Computed values

formula  case  theory  remark  result
amorphous indium-zinc oxide (5:1 In:Zn)  Zn atom (bonded to 4 O; 2.34 Å from the defect) at two interstitial H from a split H2 (charge 0; as one H on metal and a hydroxyl; the metals nearest to either H are In at 1.8 Å, Zn at 2.3 Å, In at 2.6 Å, In at 2.8 Å and In at 3.2 Å)  r²SCAN  not checked against measurements; a learned potential made the glass; with the core hole its sign may differ  Zn 1s binding energy shift in the initial-state approximation, relative to the Zn mean in the pristine film 0.17 eV; initial-state ΔBE(Zn 1s) vs. the same atom without the defect 0.25 eV
amorphous indium gallium zinc oxide with an atomic ratio of In:Ga:Zn = 3:2:1  Zn atom (bonded to 4 O; 3.56 Å from the defect) at an O vacancy (charge 0; the missing O was bonded to 3 In and 1 Zn; nearest metals In at 1.9 Å, Zn at 1.9 Å, In at 2.1 Å, In at 3.2 Å and Zn at 3.5 Å)  r²SCAN  not checked against measurements; a learned potential made the glass; it may ionize in a larger cell; with the core hole its sign may differ  Zn 1s binding energy shift in the initial-state approximation, relative to the Zn mean in the pristine film 0.06 eV; initial-state ΔBE(Zn 1s) vs. the same atom without the defect -0.04 eV
amorphous gallium-zinc oxide (1:1 Ga:Zn)  Zn atom (bonded to 4 O; 3.67 Å from the defect) at an O vacancy (charge +2; the missing O was bonded to 1 Ga and 3 Zn; nearest metals Ga at 2.1 Å, Zn at 2.2 Å, Zn at 2.3 Å, Zn at 2.4 Å and Zn at 3.7 Å)  r²SCAN  not checked against measurements; a learned potential made the glass; without the cell's charged background, about 0.2 eV higher per unit of positive charge; with the core hole its sign may differ  Zn 1s binding energy shift in the initial-state approximation, relative to the Zn mean in the pristine film -0.05 eV; initial-state ΔBE(Zn 1s) vs. the same atom without the defect 0.37 eV
amorphous In-Zn oxide (In:Zn = 1:2)  Zn atom (bonded to 4 O; 3.21 Å from the defect) at interstitial H (charge -1; as H on metal; nearest metals Zn at 1.6 Å, Zn at 1.7 Å, Zn at 3.2 Å, Zn at 3.2 Å and Zn at 3.2 Å)  r²SCAN  not checked against measurements; a learned potential made the glass; usually not the lowest form at this charge; without the cell's charged background, about 0.2 eV higher per unit of positive charge; with the core hole its sign may differ  Zn 1s binding energy shift in the initial-state approximation, relative to the Zn mean in the pristine film -0.20 eV; initial-state ΔBE(Zn 1s) vs. the same atom without the defect -0.11 eV
InGaZnO<sub>4</sub> (amorphous, low density, 5.53 g/cm³)  Zn atom (bonded to 4 O; 3.42 Å from the defect) at an O vacancy with one H 4.3 Å away (charge +1; as H on metal; the missing O was bonded to 3 Ga and 1 Zn; the metals nearest to the vacant site are Ga at 2.1 Å, Zn at 2.2 Å, Ga at 2.4 Å, Ga at 2.5 Å and Ga at 3.1 Å)  r²SCAN  not checked against measurements; a learned potential made the glass; the structure isn't a minimum in HSE06; without the cell's charged background, about 0.2 eV higher per unit of positive charge; with the core hole its sign may differ  Zn 1s binding energy shift in the initial-state approximation, relative to the Zn mean in the pristine film 0.01 eV; initial-state ΔBE(Zn 1s) vs. the same atom without the defect -0.06 eV
amorphous gallium-zinc oxide (1:5 Ga:Zn)  Zn atom (bonded to 4 O; 3.91 Å from the defect) at an O vacancy with one H 2.3 Å away (charge -1; as H on metal; the missing O was bonded to 1 Ga and 3 Zn; the metals nearest to the vacant site are Zn at 1.3 Å, Ga at 1.5 Å, Zn at 2.0 Å, Zn at 2.4 Å and Zn at 3.5 Å)  r²SCAN  not checked against measurements; a learned potential made the glass; metals trap two of the electrons, and in HSE06 such forms are almost never as stable as charge +1; without the cell's charged background, about 0.2 eV higher per unit of positive charge; with the core hole its sign may differ  Zn 1s binding energy shift in the initial-state approximation, relative to the Zn mean in the pristine film -0.05 eV; initial-state ΔBE(Zn 1s) vs. the same atom without the defect 0.27 eV
amorphous indium gallium zinc oxide with an atomic ratio of In:Ga:Zn = 1:4:1  Zn atom (bonded to 4 O; to 5 O without the defect; 3.34 Å from the defect) at an O vacancy holding two H (charge 0; as two H on metals; the missing O was bonded to 3 Ga; nearest metals Ga at 2.1 Å, Ga at 2.3 Å, Ga at 2.9 Å, Zn at 3.0 Å and Ga at 3.2 Å)  r²SCAN  not checked against measurements; a learned potential made the glass; includes a lasting rearrangement of the glass; with the core hole its sign may differ  Zn 1s binding energy shift in the initial-state approximation, relative to the Zn mean in the pristine film -0.22 eV; initial-state ΔBE(Zn 1s) vs. the same atom without the defect -0.10 eV
amorphous indium gallium zinc oxide with an atomic ratio of In:Ga:Zn = 1:3:2  Zn atom (bonded to 4 O; 3.34 Å from the defect) at an O vacancy (charge 0; the missing O was bonded to 2 In and 1 Ga; nearest metals In at 1.3 Å, In at 1.8 Å, Ga at 2.9 Å, Zn at 3.3 Å and Zn at 3.5 Å)  r²SCAN  not checked against measurements; a learned potential made the glass; with the core hole its sign may differ  Zn 1s binding energy shift in the initial-state approximation, relative to the Zn mean in the pristine film -0.27 eV; initial-state ΔBE(Zn 1s) vs. the same atom without the defect -0.24 eV
amorphous indium gallium zinc oxide with an atomic ratio of In:Ga:Zn = 1:1:2  Zn atom (bonded to 4 O; 3.40 Å from the defect) at an O vacancy (charge +2; the missing O was bonded to 2 In and 2 Zn; nearest metals Zn at 2.3 Å, In at 2.3 Å, In at 2.3 Å, Zn at 2.8 Å and Zn at 3.2 Å)  r²SCAN  not checked against measurements; a learned potential made the glass; without the cell's charged background, about 0.2 eV higher per unit of positive charge; with the core hole its sign may differ  Zn 1s binding energy shift in the initial-state approximation, relative to the Zn mean in the pristine film 0.00 eV; initial-state ΔBE(Zn 1s) vs. the same atom without the defect 0.13 eV
amorphous indium gallium zinc oxide with an atomic ratio of In:Ga:Zn = 2:1:3  Zn atom (bonded to 5 O; 3.70 Å from the defect) at interstitial H (charge +1; as a hydroxyl; nearest metals Ga at 2.4 Å, In at 2.5 Å, Zn at 2.6 Å, Zn at 2.7 Å and In at 3.2 Å)  r²SCAN  not checked against measurements; a learned potential made the glass; includes a lasting rearrangement of the glass; without the cell's charged background, about 0.2 eV higher per unit of positive charge; with the core hole its sign may differ  Zn 1s binding energy shift in the initial-state approximation, relative to the Zn mean in the pristine film -0.07 eV; initial-state ΔBE(Zn 1s) vs. the same atom without the defect 0.17 eV
amorphous indium gallium zinc oxide with an atomic ratio of In:Ga:Zn = 2:3:1  Zn atom (neighbours O at 1.88, 1.90, 1.94 and 2.31 Å; nearest metal In at 3.09 Å), defect-free, quenched sample 5  r²SCAN  not checked against measurements; a learned potential made the glass  Zn 1s binding energy shift in the initial-state approximation, relative to the Zn mean in the pristine film 0.38 eV
amorphous gallium-zinc oxide (1:2 Ga:Zn)  Zn atom (bonded to 4 O; to 5 O without the defect; 2.26 Å from the defect) at an O vacancy holding two H (charge +2; as one H on metal and a hydroxyl; the missing O was bonded to 1 Ga and 3 Zn; nearest metals Ga at 1.7 Å, Zn at 2.3 Å, Zn at 2.8 Å, Zn at 3.0 Å and Zn at 3.4 Å)  r²SCAN  not checked against measurements; a learned potential made the glass; without the cell's charged background, about 0.2 eV higher per unit of positive charge; with the core hole its sign may differ  Zn 1s binding energy shift in the initial-state approximation, relative to the Zn mean in the pristine film -0.04 eV; initial-state ΔBE(Zn 1s) vs. the same atom without the defect 0.48 eV
amorphous gallium-zinc oxide (2:1 Ga:Zn)  Zn atom (bonded to 3 O; to 4 O without the defect; 3.68 Å from the defect) at interstitial H (charge -1; as a hydroxyl; nearest metals Ga at 2.5 Å, Zn at 2.5 Å, Zn at 2.5 Å, Ga at 3.0 Å and Ga at 3.0 Å)  r²SCAN  not checked against measurements; a learned potential made the glass; metals trap two of the electrons; includes a lasting rearrangement of the glass; without the cell's charged background, about 0.2 eV higher per unit of positive charge; with the core hole its sign may differ  Zn 1s binding energy shift in the initial-state approximation, relative to the Zn mean in the pristine film 0.88 eV; initial-state ΔBE(Zn 1s) vs. the same atom without the defect 0.80 eV
amorphous indium-zinc oxide (1:5 In:Zn)  Zn atom (bonded to 4 O; 3.38 Å from the defect) at an O vacancy (charge 0; the missing O was bonded to 1 In and 3 Zn; nearest metals Zn at 1.3 Å, Zn at 1.5 Å, Zn at 2.1 Å, In at 2.6 Å and In at 3.4 Å)  r²SCAN  not checked against measurements; a learned potential made the glass; includes a lasting rearrangement of the glass; with the core hole its sign may differ  Zn 1s binding energy shift in the initial-state approximation, relative to the Zn mean in the pristine film -0.22 eV; initial-state ΔBE(Zn 1s) vs. the same atom without the defect -0.06 eV
amorphous In-Zn oxide (In:Zn = 2:1)  Zn atom (bonded to 4 O; 3.94 Å from the defect) at an O vacancy holding one H (charge +1; as H on metal; the missing O was bonded to 2 In and 1 Zn; nearest metals Zn at 1.8 Å, In at 2.1 Å, In at 2.6 Å, In at 3.7 Å and Zn at 3.8 Å)  r²SCAN  not checked against measurements; a learned potential made the glass; includes a lasting rearrangement of the glass; without the cell's charged background, about 0.2 eV higher per unit of positive charge; with the core hole its sign may differ  Zn 1s binding energy shift in the initial-state approximation, relative to the Zn mean in the pristine film 0.11 eV; initial-state ΔBE(Zn 1s) vs. the same atom without the defect 0.02 eV
amorphous indium gallium zinc oxide with an atomic ratio of In:Ga:Zn = 3:1:1  Zn atom (bonded to 4 O; 3.75 Å from the defect) at interstitial H (charge -1; as a hydroxyl; nearest metals In at 2.3 Å, Zn at 2.3 Å, Zn at 2.6 Å, In at 2.7 Å and In at 2.8 Å)  r²SCAN  not checked against measurements; a learned potential made the glass; it may ionize in a larger cell; metals trap two of the electrons, and in HSE06 such forms are almost never as stable as charge +1; without the cell's charged background, about 0.2 eV higher per unit of positive charge; with the core hole its sign may differ  Zn 1s binding energy shift in the initial-state approximation, relative to the Zn mean in the pristine film -0.08 eV; initial-state ΔBE(Zn 1s) vs. the same atom without the defect -0.05 eV
amorphous indium gallium zinc oxide with an atomic ratio of In:Ga:Zn = 1:1:4  Zn atom (bonded to 4 O; 3.15 Å from the defect) at an O vacancy holding one H (charge -1; as H on metal; the missing O was bonded to 2 Ga and 2 Zn; nearest metals Zn at 1.3 Å, Ga at 1.9 Å, Ga at 2.4 Å, Zn at 2.5 Å and Zn at 2.9 Å)  r²SCAN  not checked against measurements; a learned potential made the glass; metals trap two of the electrons, and in HSE06 such forms are almost never as stable as charge +1; without the cell's charged background, about 0.2 eV higher per unit of positive charge; with the core hole its sign may differ  Zn 1s binding energy shift in the initial-state approximation, relative to the Zn mean in the pristine film -0.15 eV; initial-state ΔBE(Zn 1s) vs. the same atom without the defect -0.04 eV
amorphous In-Ga-Zn oxide (In:Ga:Zn = 3:1:2)  Zn atom (bonded to 6 O; 3.64 Å from the defect) at an O vacancy holding one H (charge +1; as H on metal; the missing O was bonded to 1 In and 2 Zn; nearest metals Zn at 1.9 Å, Zn at 2.0 Å, In at 2.1 Å, In at 3.3 Å and Ga at 3.4 Å)  r²SCAN  not checked against measurements; a learned potential made the glass; without the cell's charged background, about 0.2 eV higher per unit of positive charge; with the core hole its sign may differ  Zn 1s binding energy shift in the initial-state approximation, relative to the Zn mean in the pristine film -0.29 eV; initial-state ΔBE(Zn 1s) vs. the same atom without the defect 0.03 eV
amorphous indium gallium zinc oxide with an atomic ratio of In:Ga:Zn = 1:2:1  Zn atom (neighbours O at 2.03, 2.10, 2.11 and 2.13 Å; H at 1.61 Å; nearest metal Zn at 3.09 Å; 1.61 Å from the defect) at an O vacancy holding one H (charge -1; as H on metal; the missing O was bonded to 2 Ga and 1 Zn; nearest metals Ga at 1.4 Å, Ga at 2.1 Å, Zn at 2.6 Å, Ga at 2.9 Å and Ga at 3.1 Å)  r²SCAN  not checked against measurements; a learned potential made the glass; it may ionize in a larger cell; metals trap two of the electrons, and in HSE06 such forms are almost never as stable as charge +1; without the cell's charged background, about 0.2 eV higher per unit of positive charge; with the core hole its sign may differ  Zn 1s binding energy shift in the initial-state approximation, relative to the Zn mean in the pristine film -0.20 eV; initial-state ΔBE(Zn 1s) vs. the same atom without the defect -0.22 eV
amorphous indium gallium zinc oxide with an atomic ratio of In:Ga:Zn = 1:3:6  Zn atom (neighbours O at 1.92, 2.09 and 2.15 Å; H at 1.62 Å; nearest metal Ga at 2.85 Å; 1.62 Å from the defect) at an O vacancy holding one H (charge -1; as H on metal; the missing O was bonded to 3 In and 1 Zn; nearest metals In at 2.1 Å, Zn at 2.3 Å, In at 2.4 Å, In at 2.4 Å and In at 3.1 Å)  r²SCAN  not checked against measurements; a learned potential made the glass; it may ionize in a larger cell; metals trap two of the electrons, and in HSE06 such forms are almost never as stable as charge +1; without the cell's charged background, about 0.2 eV higher per unit of positive charge; with the core hole its sign may differ  Zn 1s binding energy shift in the initial-state approximation, relative to the Zn mean in the pristine film 0.69 eV; initial-state ΔBE(Zn 1s) vs. the same atom without the defect 0.48 eV